First-principles data

Crystal & System & Theory & Remark & Result \\
\hline
amorphous In-Zn oxide (In:Zn = 5:1) & O atom (bonded to 4 In at 2.10 to 2.22 Å), defect-free, quenched sample 4 & HSE06 on r2SCAN geometries & such values missed their lab check; a learned potential made the glass; the sign means little, as η is near 1 & oxygen-17 quadrupolar coupling C_Q 1.79 MHz \\
amorphous indium gallium oxide with an atomic In:Ga ratio of 1:2 & O atom (bonded to 1 In and 2 Ga; 3.85 Å from the defect) at an O vacancy holding one H (charge -1; as H on metal; the missing O was bonded to 3 Ga; nearest metals Ga at 1.6 Å, In at 2.2 Å, Ga at 2.3 Å, Ga at 2.9 Å and Ga at 3.4 Å) & LAK on r2SCAN geometries & such values missed their lab check; a learned potential made the glass; metals trap two of the electrons, and in HSE06 such forms are almost never as stable as charge +1 & oxygen-17 quadrupolar coupling C_Q 5.05 MHz \\
amorphous 4:1:1 indium-gallium-zinc oxide & O atom (bonded to 3 In and 1 Zn; 3.79 Å from the defect) at an O vacancy with one H 3.6 Å away (charge -1; as H on metal; the missing O was bonded to 2 In, 1 Ga and 1 Zn; the metals nearest to the vacant site are Zn at 1.8 Å, In at 1.8 Å, Zn at 2.5 Å, In at 2.7 Å and In at 3.5 Å) & HSE06 on r2SCAN geometries & such values missed their lab check; a learned potential made the glass; it may ionize in a larger cell; metals trap two of the electrons, and in HSE06 such forms are almost never as stable as charge +1; the sign means little, as η is near 1 & oxygen-17 quadrupolar coupling C_Q 3.06 MHz \\
amorphous In-Ga-Zn oxide (In:Ga:Zn = 2:3:1) & O atom (bonded to 2 Ga; to 3 Ga without the defect; 1.68 Å from the defect) at interstitial H (charge -1; as a hydroxyl; nearest metals Ga at 2.3 Å, Zn at 2.5 Å, In at 2.6 Å, Ga at 3.1 Å and In at 3.1 Å) & LAK on r2SCAN geometries & such values missed their lab check; a learned potential made the glass; metals trap two of the electrons, and in HSE06 such forms are almost never as stable as charge +1; includes a lasting rearrangement of the glass & oxygen-17 quadrupolar coupling C_Q -4.21 MHz \\
amorphous indium zinc oxide with an atomic In:Zn ratio of 1:5 & O atom (bonded to 1 In and 3 Zn; 2.54 Å from the defect) at an O vacancy holding one H (charge +1; as H on metal; the missing O was bonded to 1 In and 3 Zn; nearest metals Zn at 2.1 Å, Zn at 2.2 Å, Zn at 2.4 Å, In at 2.4 Å and Zn at 3.1 Å) & LAK on r2SCAN geometries & such values missed their lab check; a learned potential made the glass & oxygen-17 quadrupolar coupling C_Q -1.47 MHz \\
amorphous gallium zinc oxide with an atomic Ga:Zn ratio of 1:1 & O atom (neighbours Ga at 1.88 Å (which has 4 O), Ga at 1.88 Å (4 O), Ga at 1.89 Å (4 O); 2.84 Å from the defect) at an O vacancy holding one H (charge +1; as H on metal; the missing O was bonded to 1 Ga and 3 Zn; nearest metals Zn at 2.0 Å, Zn at 2.0 Å, Ga at 2.1 Å, Zn at 2.1 Å and Ga at 3.2 Å) & HSE06 on r2SCAN geometries & such values missed their lab check; a learned potential made the glass & oxygen-17 quadrupolar coupling C_Q 5.81 MHz; asymmetry parameter of the nuclear quadrupole interaction 0.34 \\
amorphous indium zinc oxide with an atomic In:Zn ratio of 1:2 & O atom (neighbours Zn at 2.00 Å (which has 3 O), In at 2.11 Å (6 O), In at 2.20 Å (6 O), Zn at 2.38 Å (4 O); 2.7 Å from the defect) at an O vacancy holding two H (charge 0; as two H on metals; the missing O was bonded to 2 In and 2 Zn; nearest metals In at 2.1 Å, Zn at 2.2 Å, Zn at 2.4 Å, In at 2.8 Å and Zn at 3.0 Å) & HSE06 on r2SCAN geometries & such values missed their lab check; a learned potential made the glass; includes a lasting rearrangement of the glass & oxygen-17 quadrupolar coupling C_Q -2.49 MHz; asymmetry parameter of the nuclear quadrupole interaction 0.76 \\
amorphous Ga$_2$O$_3$ (a-Ga$_2$O$_3$) & O atom (bonded to 3 Ga; 3.82 Å from the defect) at an O vacancy holding two H (charge 0; as two H on metals; the missing O was bonded to 3 Ga; nearest metals Ga at 1.8 Å, Ga at 1.9 Å, Ga at 2.0 Å, Ga at 2.8 Å and Ga at 3.2 Å) & r²SCAN & such values missed their lab check; a learned potential made the glass & oxygen-17 quadrupolar coupling C_Q 5.95 MHz; asymmetry parameter of the nuclear quadrupole interaction 0.36 \\
amorphous In-Ga-Zn oxide (In:Ga:Zn = 1:4:1) & O atom (bonded to 3 Ga; 3.19 Å from the defect) at an O vacancy holding one H (charge -1; as H on metal; the missing O was bonded to 1 In and 2 Ga; nearest metals In at 1.8 Å, Ga at 1.8 Å, Ga at 2.4 Å, Ga at 3.2 Å and Ga at 3.3 Å) & r²SCAN & such values missed their lab check; a learned potential made the glass; metals trap two of the electrons, and in HSE06 such forms are almost never as stable as charge +1 & oxygen-17 quadrupolar coupling C_Q 3.62 MHz; asymmetry parameter of the nuclear quadrupole interaction 0.76 \\
amorphous indium zinc oxide with an atomic In:Zn ratio of 2:1 & O atom (bonded to 3 In and 1 Zn; 3.12 Å from the defect) at an O vacancy (charge 0; the missing O was bonded to 3 In; nearest metals In at 1.9 Å, In at 2.0 Å, In at 2.5 Å, Zn at 3.0 Å and Zn at 3.1 Å) & LAK on r2SCAN geometries & such values missed their lab check; a learned potential made the glass & oxygen-17 quadrupolar coupling C_Q 4.45 MHz \\
amorphous In-Ga oxide (In:Ga = 1:5) & O atom (bonded to 1 In and 2 Ga; 3.66 Å from the defect) at an O vacancy holding one H (charge +1; as H on metal; the missing O was bonded to 3 Ga; nearest metals Ga at 1.9 Å, Ga at 2.2 Å, Ga at 2.5 Å, Ga at 3.4 Å and Ga at 3.4 Å) & r²SCAN & such values missed their lab check; a learned potential made the glass; includes a lasting rearrangement of the glass & oxygen-17 quadrupolar coupling C_Q 5.79 MHz; asymmetry parameter of the nuclear quadrupole interaction 0.07 \\
amorphous 1:3:6 indium-gallium-zinc oxide & O atom (bonded to 1 In, 1 Ga and 1 Zn; 3.73 Å from the defect) at an O vacancy with one H 2.9 Å away (charge -1; as H on metal; the missing O was bonded to 1 Ga and 2 Zn; the metals nearest to the vacant site are Ga at 1.5 Å, Zn at 1.7 Å, Zn at 1.8 Å, Zn at 2.7 Å and Ga at 3.3 Å) & HSE06 on r2SCAN geometries & such values missed their lab check; a learned potential made the glass; metals trap two of the electrons, and in HSE06 such forms are almost never as stable as charge +1 & oxygen-17 quadrupolar coupling C_Q 5.04 MHz \\
amorphous In-Ga oxide (In:Ga = 3:1) & O atom (bonded to 3 In; 3.32 Å from the defect) at interstitial H (charge +1; as a hydroxyl; nearest metals In at 2.6 Å, In at 2.6 Å, In at 2.6 Å, In at 2.8 Å and In at 3.2 Å) & r²SCAN & such values missed their lab check; a learned potential made the glass; includes a lasting rearrangement of the glass & oxygen-17 quadrupolar coupling C_Q 6.08 MHz; asymmetry parameter of the nuclear quadrupole interaction 0.41 \\
amorphous indium gallium oxide with an atomic In:Ga ratio of 2:1 & O atom (bonded to 4 In at 2.14 to 2.25 Å), melt-quench model no. 6, without defects & r²SCAN & such values missed their lab check; a learned potential made the glass; the sign means little, as η is near 1 & oxygen-17 quadrupolar coupling C_Q 1.87 MHz; asymmetry parameter of the nuclear quadrupole interaction 0.95 \\
amorphous gallium zinc oxide with an atomic Ga:Zn ratio of 1:5 & O atom (neighbours Zn at 1.94 Å (which has 3 O), Zn at 1.96 Å (4 O), Zn at 2.01 Å (4 O), Zn at 2.03 Å (4 O); 2.75 Å from the defect) at an O vacancy holding one H (charge -1; as H on metal; the missing O was bonded to 5 Zn; nearest metals Zn at 2.0 Å, Zn at 2.0 Å, Zn at 2.2 Å, Zn at 2.4 Å and Zn at 2.5 Å) & HSE06 on r2SCAN geometries & such values missed their lab check; a learned potential made the glass; it may ionize in a larger cell; metals trap two of the electrons, and in HSE06 such forms are almost never as stable as charge +1 & oxygen-17 quadrupolar coupling C_Q -3.29 MHz; asymmetry parameter of the nuclear quadrupole interaction 0.55 \\
low-density a-InGaZnO$_4$ (ρ = 4.75 g/cm³) & O atom (bonded to 2 In and 1 Ga; 2.82 Å from the defect) at an O vacancy holding one H (charge -1; as H on metal; the missing O was bonded to 3 In; nearest metals In at 1.7 Å, In at 1.7 Å, In at 2.2 Å, Zn at 3.1 Å and Zn at 3.3 Å) & HSE06 on r2SCAN geometries & such values missed their lab check; a learned potential made the glass; it may ionize in a larger cell; metals trap two of the electrons, and in HSE06 such forms are almost never as stable as charge +1 & oxygen-17 quadrupolar coupling C_Q 2.88 MHz \\
amorphous gallium zinc oxide with an atomic Ga:Zn ratio of 1:2 & O atom (bonded to 1 Ga and 3 Zn; 2.94 Å from the defect) at an O vacancy holding one H (charge +1; as H on metal; the missing O was bonded to 1 Ga and 3 Zn; nearest metals Zn at 1.7 Å, Zn at 2.3 Å, Zn at 2.5 Å, Zn at 2.6 Å and Ga at 3.3 Å) & r²SCAN & such values missed their lab check; a learned potential made the glass; includes a lasting rearrangement of the glass & oxygen-17 quadrupolar coupling C_Q -0.78 MHz; asymmetry parameter of the nuclear quadrupole interaction 0.10 \\
amorphous 10:1:1 indium-gallium-zinc oxide & O atom (bonded to 4 In; 2.66 Å from the defect) (the higher in coupling of 2 such) at an O vacancy with one H 3.1 Å away (charge -1; as H on metal; the missing O was bonded to 4 In; the metals nearest to the vacant site are In at 1.7 Å, In at 1.9 Å, In at 2.2 Å, In at 3.1 Å and In at 3.7 Å) & r²SCAN & such values missed their lab check; a learned potential made the glass; it may ionize in a larger cell; metals trap two of the electrons, and in HSE06 such forms are almost never as stable as charge +1 & oxygen-17 quadrupolar coupling C_Q 2.62 MHz; asymmetry parameter of the nuclear quadrupole interaction 0.38 \\
amorphous 3:2:1 indium-gallium-zinc oxide & O atom (bonded to 2 In and 1 Ga; 3.07 Å from the defect) at an O vacancy (charge +2; the missing O was bonded to 3 In and 1 Zn; nearest metals In at 2.3 Å, In at 2.3 Å, Zn at 2.5 Å, In at 2.5 Å and Ga at 3.4 Å) & HSE06 on r2SCAN geometries & such values missed their lab check; a learned potential made the glass; includes a lasting rearrangement of the glass & oxygen-17 quadrupolar coupling C_Q 5.34 MHz \\
amorphous 5:1:6 indium-gallium-zinc oxide & O atom (bonded to 2 In and 2 Zn; 3.53 Å from the defect) at an O vacancy (charge +2; the missing O was bonded to 1 In and 2 Zn; nearest metals In at 2.2 Å, Zn at 2.7 Å, Zn at 2.8 Å, Zn at 2.8 Å and Zn at 3.0 Å) & LAK on r2SCAN geometries & such values missed their lab check; a learned potential made the glass; includes a lasting rearrangement of the glass & oxygen-17 quadrupolar coupling C_Q 2.71 MHz \\
amorphous 2:1:2 indium-gallium-zinc oxide & O atom (bonded to 2 In and 2 Zn; 2.81 Å from the defect) at interstitial H (charge +1; as a hydroxyl; nearest metals Zn at 2.4 Å, Zn at 2.5 Å, Zn at 2.5 Å, In at 2.6 Å and In at 3.0 Å) & HSE06 on r2SCAN geometries & such values missed their lab check; a learned potential made the glass; includes a lasting rearrangement of the glass & oxygen-17 quadrupolar coupling C_Q 3.08 MHz \\
amorphous 3:1:1 indium-gallium-zinc oxide & O atom (bonded to 2 In and 1 Ga; 3.62 Å from the defect) at an O vacancy with one H 3.6 Å away (charge -1; as H on metal; the missing O was bonded to 2 In and 1 Zn; the metals nearest to the vacant site are In at 1.6 Å, In at 2.1 Å, In at 2.2 Å, Zn at 2.6 Å and Zn at 3.1 Å) & HSE06 on r2SCAN geometries & such values missed their lab check; a learned potential made the glass; it may ionize in a larger cell; metals trap two of the electrons, and in HSE06 such forms are almost never as stable as charge +1 & oxygen-17 quadrupolar coupling C_Q 4.49 MHz \\
amorphous indium gallium oxide with an atomic In:Ga ratio of 1:1 & O atom (bonded to 3 Ga; 2.95 Å from the defect) at interstitial H (charge -1; as a hydroxyl; nearest metals In at 2.4 Å, Ga at 2.6 Å, In at 2.8 Å, Ga at 3.1 Å and Ga at 3.3 Å) & HSE06 on r2SCAN geometries & such values missed their lab check; a learned potential made the glass; metals trap two of the electrons, and in HSE06 such forms are almost never as stable as charge +1; the sign means little, as η is near 1 & oxygen-17 quadrupolar coupling C_Q 3.95 MHz \\
amorphous indium zinc oxide with an atomic In:Zn ratio of 1:3 & O atom (bonded to 1 In and 3 Zn; 3.07 Å from the defect) at an O vacancy with one H 3.0 Å away (charge -1; as H on metal; the missing O was bonded to 1 In and 3 Zn; the metals nearest to the vacant site are Zn at 1.4 Å, Zn at 1.5 Å, In at 2.1 Å, Zn at 2.5 Å and Zn at 3.2 Å) & LAK on r2SCAN geometries & such values missed their lab check; a learned potential made the glass; it may ionize in a larger cell; metals trap two of the electrons, and in HSE06 such forms are almost never as stable as charge +1 & oxygen-17 quadrupolar coupling C_Q -1.28 MHz \\
amorphous indium zinc oxide with an atomic In:Zn ratio of 1:1 & O atom (bonded to 1 In and 3 Zn at 1.93 to 2.11 Å) (the lower in coupling of 2 such), melt-quench model no. 5, without defects & r²SCAN & such values missed their lab check; a learned potential made the glass & oxygen-17 quadrupolar coupling C_Q -1.65 MHz; asymmetry parameter of the nuclear quadrupole interaction 0.87 \\
amorphous gallium zinc oxide with an atomic Ga:Zn ratio of 5:1 & O atom (bonded to 3 Ga; 3.84 Å from the defect) at an O vacancy holding two H (charge +2; as one H on metal and a hydroxyl; the missing O was bonded to 3 Ga; nearest metals Ga at 1.9 Å, Ga at 2.0 Å, Ga at 2.1 Å, Zn at 3.0 Å and Ga at 3.1 Å) & HSE06 on r2SCAN geometries & such values missed their lab check; a learned potential made the glass & oxygen-17 quadrupolar coupling C_Q 3.60 MHz \\
amorphous In-Ga-Zn oxide (In:Ga:Zn = 5:1:3) & O atom (bonded to 2 In and 1 Ga; 2.79 Å from the defect) at interstitial H (charge +1; as a hydroxyl; nearest metals Zn at 2.4 Å, Ga at 2.4 Å, In at 2.4 Å, In at 2.5 Å and Zn at 2.6 Å) & HSE06 on r2SCAN geometries & such values missed their lab check; a learned potential made the glass & oxygen-17 quadrupolar coupling C_Q 5.66 MHz \\
amorphous 1:3:2 indium-gallium-zinc oxide & O atom (bonded to 2 Ga and 1 Zn; 3.03 Å from the defect) at an O vacancy holding one H (charge -1; as H on metal; the missing O was bonded to 2 Ga and 1 Zn; nearest metals Ga at 1.5 Å, Ga at 1.6 Å, Zn at 2.0 Å, Ga at 3.5 Å and Zn at 3.5 Å) & r²SCAN & such values missed their lab check; a learned potential made the glass; metals trap two of the electrons, and in HSE06 such forms are almost never as stable as charge +1; the sign means little, as η is near 1 & oxygen-17 quadrupolar coupling C_Q -3.74 MHz; asymmetry parameter of the nuclear quadrupole interaction 0.96 \\
amorphous 3:1:2 indium-gallium-zinc oxide & O atom (bonded to 3 In and 1 Zn; 3.66 Å from the defect) at interstitial H (charge +1; as a hydroxyl; nearest metals In at 2.5 Å, Ga at 2.5 Å, In at 2.6 Å, In at 2.7 Å and Zn at 2.8 Å) & LAK on r2SCAN geometries & such values missed their lab check; a learned potential made the glass; the sign means little, as η is near 1 & oxygen-17 quadrupolar coupling C_Q -1.92 MHz \\
amorphous 2:1:3 indium-gallium-zinc oxide & O atom (bonded to 1 Ga and 4 Zn; 3.01 Å from the defect) at an O vacancy (charge 0; the missing O was bonded to 1 In, 1 Ga and 2 Zn; nearest metals Zn at 1.6 Å, Zn at 1.6 Å, In at 2.0 Å, Ga at 2.3 Å and Zn at 3.3 Å) & HSE06 on r2SCAN geometries & such values missed their lab check; a learned potential made the glass & oxygen-17 quadrupolar coupling C_Q -1.27 MHz \\
amorphous 1:1:2 indium-gallium-zinc oxide & O atom (bonded to 1 Ga and 3 Zn; 2.51 Å from the defect) at interstitial H (charge -1; as H on metal; nearest metals Ga at 1.6 Å, In at 2.2 Å, Zn at 2.6 Å, Zn at 2.7 Å and Ga at 3.6 Å) & r²SCAN & such values missed their lab check; a learned potential made the glass; usually not the lowest form at this charge; includes a lasting rearrangement of the glass & oxygen-17 quadrupolar coupling C_Q -1.79 MHz; asymmetry parameter of the nuclear quadrupole interaction 0.46 \\
amorphous gallium zinc oxide with an atomic Ga:Zn ratio of 2:1 & O atom (bonded to 2 Ga and 1 Zn; 2.73 Å from the defect) at an O vacancy (charge +2; the missing O was bonded to 2 Ga and 1 Zn; nearest metals Ga at 2.3 Å, Ga at 2.5 Å, Ga at 2.6 Å, Zn at 3.1 Å and Ga at 3.4 Å) & LAK on r2SCAN geometries & such values missed their lab check; a learned potential made the glass & oxygen-17 quadrupolar coupling C_Q 5.56 MHz \\